crystal & space group & method & remark & energy of mixing from SrCaSn and SrCaSi in the P-62m structure [meV/atom] \\
\hline
Sr3Ca3SnSi2 & P-62c & PBEsol & - & 8.389 \\
hexagonal SnCa$_{6}$Sr$_{6}$Si$_{5}$ & P$\bar{6}$ & HSE06 & doubtful: it includes the strain energy of another functional's geometry & 6.676 \\